Simulation summary

When orthorhombic CaYCuTeS<sub>2</sub> (Cmcm) is calculated with r2SCAN (remark: without LO-TO splitting), the highest phonon wavenumber at q = 0 (without LO–TO splitting) is 293 1/cm.

We ran r²SCAN+U and HSE06 on trigonal MnAs<sub>2</sub>O<sub>6</sub> (P-31m) and found that its maximum polar-mode LO frequency ω<sub>LO</sub> is 778 1/cm.

When BaHo2PdO5 (P4/mbm) (at 600 K) is calculated with r2SCAN, the median mean free path of heat carriers is 4.4 nm, the median speed of heat-carrying phonons is 2.5 km/s and the median relaxation time τ of the heat carriers is 1.8 ps.

We ran r²SCAN+rVV10 on Er5Sb3 (P63/mcm) and found that its vibrational contribution to the free energy at 50 K is 19 meV atom⁻¹, its vibrational contribution to the free energy at 100 K is 12 meV atom⁻¹, its vibrational contribution to the free energy at 200 K is -15 meV atom⁻¹, its vibrational contribution to the free energy at 298 K is -55 meV atom⁻¹, its vibrational contribution to the free energy at 600 K is -220 meV atom⁻¹ and its vibrational contribution to the free energy at 1000 K is -499 meV atom⁻¹.

We ran r2SCAN on monoclinic LiCaAlN<sub>2</sub> (P2<sub>1</sub>/c) and found that its single-axis rms displacement u<sub>rms</sub> (Li, 298 K) is 0.098 angstrom, its single-axis rms displacement u<sub>rms</sub> (Ca, 298 K) is 0.073 angstrom, its single-axis rms displacement u<sub>rms</sub> (Al, 298 K) is 0.061 angstrom and its single-axis rms displacement u<sub>rms</sub> (N, 298 K) is 0.068 angstrom.

When n-type carriers in orthorhombic InAlN<sub>2</sub> (Pmc2<sub>1</sub>) is calculated with PBEsol on HSE06 bands, the phonon cutoff energy is 100 meV.

When holes in the valence band of orthorhombic ZnCrO<sub>4</sub> (Cmcm) is calculated with HSE06 + spin-orbit coupling, the peak thermoelectric power factor per relaxation time at 300 K for a thermopower magnitude of 100 μV/K or more is 4.9 ×10¹⁰ W/(m K² s).

When n-type carriers in orthorhombic AlPS<sub>4</sub> (I222) is calculated with HSE06 + spin-orbit coupling, the Seebeck coefficient α for a doping density of 1e+18/cm³ at 600 K is -605 μV K⁻¹, the Seebeck coefficient α for a doping density of 1e+19/cm³ at 600 K is -408 μV K⁻¹, the Seebeck coefficient α for a doping density of 1e+20/cm³ at 600 K is -216 μV K⁻¹ and the Seebeck coefficient α for a doping density of 1e+21/cm³ at 600 K is -76 μV K⁻¹.